Simulation summary

Crystal; Space group; Case; Functional; Remark; Result
ordered In₀.₅Al₀.₅P; Pmc2₁; -; HSE06 hybrid DFT; -; volume 23 Å³ per atom
SnCs₂GeBr₆; R3; -; HSE06 with spin-orbit coupling; -; "excess of the least direct gap over the band gap by HSE06 with spin-orbit coupling 0.00 eV; narrowing of HSE06's band gap by spin-orbit coupling 0.24 eV"
ZnRh₂Te; I4/mmm; -; r2SCAN meta-GGA; -; volume 19 Å³ per atom
Ni₄Fe₂MnTiSb₄; P-42m; -; r2SCAN meta-GGA; -; "largest atomic moment 4.05 μB; magnetisation 0.00 T; size of the spin polarisation at Fermi level 0.00 %; lead of parallel spins over the best other order -75 meV per magnetic atom"
AcAs; Fm-3m; -; r2SCAN+rVV10; -; "density 7.59 g/cm³; energy above competing phases -429 meV/atom; cohesive energy 5.23 eV/atom"
B₃C₂₆N₃ (01-12); R3m; -; r2SCAN+D4; may be polar; surface energy 3.0 J/m²
MoFeN₂; P6₃mc; -; r2SCAN meta-GGA; -; net magnetic moment 0.0 μB per atom
TlAt; Cmcm; -; HSE06+D3; -; "theoretical band gap with spin-orbit coupling 1.15 eV; energy above competing phases -161 meV/atom"
PtNiCuTe₃ (001); C2/m; non-spin-polarized; r2SCAN+rVV10; -; surface energy 0.3 J/m²
Ni2O3; R-3c; -; r2SCAN meta-GGA; -; "shear modulus 87 GPa; Young's modulus 232 GPa"
TcKO₄ (101); Pbcn; -; r2SCAN+rVV10; -; surface energy 0.3 J/m²
Hf₈CsSb₄Te₈; P-6m2; -; r2SCAN+rVV10; -; "mean surface energy of the equilibrium shape 0.30 J/m²; share of the equilibrium shape on its main form of face 65 %; flatness of the equilibrium shape 3.83; elongation of the equilibrium shape 1; sphericity of the equilibrium shape 0.68; formation energy of a 5 nm particle -0.735 eV per atom"